Formula, Case, Method, Remark, Net Bader charge on the adsorbate [e], Vacuum level shift on adsorption [eV]
SiMe4 adsorbed on α-cristobalite SiO2(101) with 2.4 OSiMe3 and 2.4 OH per nm², "molecular adsorbate, areal density 0.61 nm⁻²", r²SCAN+rVV10, "distant slab atoms move, so it may depend on the cell's size; one of several forms of this termination", 0.00, 0.08